DFT results

Crystal & Symmetry & System & Functional & Remark & Result \\
\hline
rearranged OH-terminated amorphous InGaZnO4 after adsorption of 3.4 HCl/nm² & - & 1.16 nm² cell & r²SCAN+rVV10 & a rebuilt layer, which a real surface needn't reach; one patch of a glass that a learned potential made & average Bader charge, before surface modification, on surface O atoms that receive 1 added H -1.29 e; mean Bader charge of surface O bonded to 1 added H, after modification -1.29 e; mean length of the intact back bonds to Ga, Zn before the modification (surface O bonded to 1 H of the added atoms) 1.854 Å; mean length of the intact back bonds to Ga, Zn after the modification (surface O bonded to 1 H of the added atoms) 1.984 Å \\
Ge(100)-(2×1) surface with every surface dimer terminated by one Cl per atom & - & etch step (*Ge)GeCl3 → *GeCl + GeCl2(g) (GeCl2 leaving; once the site has reacted with 2 HCl), 1.28 nm² cell & HSE06-D3(BJ)//r²SCAN+rVV10 with a CCSD(T) cluster correction & r2SCAN+rVV10 missed its lab check on desorption; includes the strain of a crowded layer & ΔE_r for forming the separated products 0.66 eV; energy change on desorption of the gaseous product 0.51 eV \\
adsorbed Si3H8 on hydroxylated alpha-Al2O3(0001), 15.3 bridging OH/nm² & - & coverage 0.73 per nm², intact & r²SCAN+rVV10 & some Bader basins are ill defined & q_ads (Bader, net) 0.02 e \\
half-monolayer (2×1) phase of O in triply coordinated sites on Mo(110) & - & Al atom (in C4H10Al; bonded to 2 C, and to 2 O of the surface) of reacted AlEt3 (split into C4H10Al (on O) and C2H5 (on Mo)), coverage 0.89 per nm² & r²SCAN ΔSCF on r²SCAN+rVV10 geometries & its lab check passed, but had no case like this; its calibration, in a metal, may not carry over; other products may be lower & Al 2p3/2 binding energy (referenced to the Fermi level, calibrated to one measured line) 73.06 eV \\
amorphous HfO2 film surface with an areal OH density of 6.7/nm² & - & reaction Mo(CO)6 → Mo(CO)5* + CO, 1.19 nm² cell & HSE06-D3(BJ)//r²SCAN+rVV10 & r2SCAN+rVV10 missed its lab check on barriers; one patch of a glass that a learned potential made & transition-state energy relative to the adsorbed state 1.21 eV; ΔE‡ relative to the separated reactants 0.24 eV \\
aqueous conversion of [In(C2H3N3)2(H2O)4]³⁺ (octahedral, singlet, ligand bound by 2 ring N, protonated at ring N ×2) to [In(C2H3N3)2(H2O)5]³⁺ (pentagonal bipyramidal, singlet, ligand bound by 2 ring N, protonated at ring N ×2) & - & balanced by liquid water; ligand, in any protonation state: 1,2,4-triazole & PBE0-D3(BJ)/SMD//B3LYP-D4 with no outer waters & not checked against measurements & standard Gibbs energy change at 25 °C 7.0 kJ/mol \\
the gas-phase reaction Al(EtCp) → AlH + cyclo[C(CHCH3)CHCHCHCH] & - & - & PBE0-D3(BJ) & the same calculation in ωB97M-V missed its lab check on main-group barriers; the saddle lies below the separated products & ΔH‡ at 298 K for one step 208.9 kJ/mol; activation entropy of an individual reaction step at 298 K and 1 bar 2 J/(mol K) \\
elementary step CCN* + * → C2* + N* on Ru(10-15) & - & - & optB88-vdW//rev-vdW-DF2 & the same calculation in rev-vdW-DF2 missed its lab check & E_a from the adsorbed reactant 1.50 eV \\
one H trapped in an O vacancy in amorphous In2O3 & - & charge +1, with H bonded to In at 1.91 Å, In at 2.08 Å, and 2.65 Å from the nearest O & r²SCAN & a learned potential made the glass; this method's wavenumbers just missed their lab check & highest hydrogen mode frequency, harmonic 1271 cm⁻¹; Bader charge of H -0.50 e \\
methylated amorphous SiO2 with 2.8 Si-CH3/nm² and 1.4 OH/nm² (model of SiOCH) & - & RuO4 adsorbed on a full inhibitor layer of butanoic acid (bound by nPrCOOH + OH* → C4H7O2* + H2O; 0.7 per nm²), 1.45 nm² cell & transition-state theory on r²SCAN+rVV10 & not checked against measurements; one patch of a glass that a learned potential made; the slab may have a lower form; with estimated vibrations & Arrhenius activation energy of molecular desorption at 250 °C 0.35 eV; log10 of the frequency factor for molecular desorption in s⁻¹ at 250 °C 15.4; log10 k_des (k_des in s⁻¹) for desorption of the intact molecule at 150 °C 11.2; log10 k_des (k_des in s⁻¹) for desorption of the intact molecule at 250 °C 12.0; log10 k_des (k_des in s⁻¹) for desorption of the intact molecule at 350 °C 12.6 \\
orthorhombic P1 Ta2 & Pnnm & - & rev-vdW-DF2 & - & highest phonon wavenumber, LO-TO splitting not included 427 cm⁻¹; ZPE 0.039 eV atom⁻¹; vibrational entropy S_vib(298 K), per mol f.u. 89.7 J/(mol K) \\
first intermediate in the aqueous cleavage of the Sn-O bond of Sn(CH3)(OH)2-OSn(OH)2CH3 (a cluster model of a tin-oxo resist) by two HF & - & 3 further explicit waters, etchant at 1 mol/L, its parts already together, a path on which the metal first binds the new group; at this point: with the bond whole and a new group other than water on the metal & ωB97M-V/SMD//B3LYP-D4 & - & Wiberg bond order between the central Sn and the leaving O 0.48; central Sn atomic charge (IAO) 1.89 e; charge of the departing O atom in the intrinsic atomic orbital basis -0.87 e; new-bond Sn–F Wiberg index 0.39 \\
monoclinic ZrO2 & - & Co replacing Zr (CoZr), net spin 5 μB at charge +2 and 4 μB at charge +1 & HISS & the same atoms are lower as another defect; the spin is unsure; such values missed their lab check & vertical PL energy, conduction band electron captured by the defect at q = +2 3.86 eV \\
wurtzite GaN & - & antisite Ga on the N sublattice (GaN), net spin 1 μB at charge +3 and 2 μB at charge +2, in a metastable form at charge +2 & HSE & one charge is never the lowest (negative U); such values missed their lab check & structural relaxation energy of the q = +3 state from the atomic positions of the q = +2 state 0.84 eV; structural relaxation energy of the q = +2 state from the atomic positions of the q = +3 state 1.42 eV \\
adsorbed SiCl2 on Ir(111) & - & - & optB88-vdW//rev-vdW-DF2 & the same calculation in rev-vdW-DF2 missed its lab check & E_ads (negative if bound) -3.44 eV; formation energy E_f with respect to gaseous HCl, SiH4 and H2 -3.69 eV \\
amorphous Si3N4 film surface with NH2 and NH site densities of 4.3 and 4.3 nm⁻², respectively & - & reaction N-H* + Ru(cymene)(chd) → N-Ru(cymene)(chd·H)* (Ru(cymene)(chd) = (1,3-cyclohexadiene)(p-cymene)ruthenium) at a full inhibitor layer of acetic acid (bound by AcOH + NH2* → C2H3O2* + NH3; 4.3 per nm²), less one molecule per cell,, 1.16 nm² cell & rev-vdW-DF2//r²SCAN+rVV10 & not checked against measurements; a spectator ligand has slipped on or left its metal; an unconfirmed saddle; its edge-sharing tetrahedra may be unusually reactive; one patch of a glass that a learned potential made; the slab has a lower form & ΔE‡ relative to the separated reactants 1.45 eV; transition-state energy relative to the adsorbed state 2.33 eV; increase in TS energy caused by the inhibitor, relative to the uninhibited surface, each at its best site 0.76 eV \\